Mg2Cd2TeSe3 (Pm); DFT-r2SCAN; ΔHf: -1.0 eV atom⁻¹
TiTaS2Te2 (No. 156); rev-vdW-DF2; ΔHf: -0.9 eV atom⁻¹
Nb6Ni7 μ phase; PET-OMat-S (machine-learned potential); ΔHf: -0.2 eV atom⁻¹
Pb2CaB6O12 (No. 148); MACE-MPA-0 (machine-learned potential); ΔHf: -2.5 eV atom⁻¹
VCrIr6 (No. 123); SevenNet-l3i5 (machine-learned potential); ΔHf: -0.4 eV atom⁻¹
Fe5Co4Si3 (Imm2); optPBE-vdW (remark: doubtful: it includes the strain energy of another functional's geometry); ΔHf: -0.3 eV atom⁻¹
Cd3Sn3S4Se2 (No. 12); DFT-r2SCAN; ΔHf: -0.5 eV atom⁻¹
ordered Sn0.5Si3.5C (No. 8); mBEEF (remark: doubtful: it includes the strain energy of another functional's geometry); ΔHf: 0.3 eV atom⁻¹
Hf3PdNi2 (P4/mmm); DFT-HSE06; ΔHf: -0.5 eV atom⁻¹
Sc4PtInAlGa (No. 160); DFT-PBEsol; ΔHf: -0.7 eV atom⁻¹
ordered In0.5Al0.5P0.75Sb0.25 (No. 160); DFT-r2SCAN; ΔHf: -0.4 eV atom⁻¹
CsRbMgFeH6 (No. 156); DFT-r2SCAN; ΔHf: -0.3 eV atom⁻¹
Cs2RuF6 (No. 164); DFT-PBEsol; ΔHf: -2.3 eV atom⁻¹
Sb2S2Te (No. 139); DFT-r2SCAN; ΔHf: 0.0 eV atom⁻¹
C18H10Se4 (P-1); HSE06+D3(BJ); ΔHf: 0.1 eV atom⁻¹
TaNb2N3 (No. 155); DFT (LDA) (remark: doubtful: it includes the strain energy of another functional's geometry); ΔHf: -1.6 eV atom⁻¹